Calculated properties

## Mo(110), with half a layer of O in threefold hollows (2×1), surface Mo atom (bonded to 2 O and 10 Mo, and to O of the adsorbate; 1.1 Å below the adsorbate-free surface's top heavy atom) beside reacted MeSO3H (split into CH3O3S (on Mo) and H (on O)), coverage 0.89 per nm²
r2SCAN+rVV10 results
remark: other products may be lower
distance from Mo to its nearest bonded O neighbour: 2.04 angstrom
largest bonded Mo–O distance: 2.07 angstrom
shortest Mo–Mo bond length: 2.58 angstrom
longest Mo–Mo bond length: 3.21 angstrom
molybdenum–oxygen bond distance to the adsorbate: 2.34 angstrom